Computed values

La₂GaTe (lanthanum gallium telluride) (space group P4/mmm) was studied in r2SCAN+rVV10, where its colour CIELAB (L*) equals 69, its colour CIELAB (a*) equals -2, its colour CIELAB (b*) equals 13 and its colour CIELAB (C*) equals 13.
Within DFT-r2SCAN, Hf₂CrCo₃ intermetallic (space group R3̄m) is found to have a formation energy of -0.17 eV per atom.
Within r2SCAN+rVV10, Ac₂TeSe₂ (space group P3̄m1) is found to have an electron effective mass of 0.46 electron masses.
C₉H₁₂Cl₂CuN₄ (space group P1̄) was studied in r2SCAN+rVV10, where its effective density of valence states at 300 K equals 4.4e+20 per cm³, its distance to the next valence band of its spin equals 0.00 eV and its distance to the valence top of the other spin equals 0.28 eV.
Within r2SCAN+rVV10, NaAgSrI₄ (sodium silver strontium iodide) (space group Imma) is found to have a field gradient Vzz (Sr) of -1.19 ×10²¹ V/m², a field gradient's asymmetry (Sr) of 0.02, a quadrupole coupling size (Sr) of 8.79 MHz and a highest NQR line (Sr) of 1.47 MHz.
KCaScCl₆ (potassium calcium scandium chloride) (space group P3̄1c) was studied in DFT-HSE06, where its calculated band gap equals 5.82 eV.
Within DFT-r2SCAN, zinc silicate (space group Pnma) is found to have an electron mass (along b) of 0.34 m_e, an electron mass (along c) of 0.34 m_e and an electron mass (along a) of 0.36 m_e.
Within DFT-r2SCAN, Y₃NiIn₃Si₂ (yttrium nickel indium silicide) (space group P6̄2m) is found to have an interband ε2 (3 eV) of 20 and an interband ε2 (5 eV) of 7.2.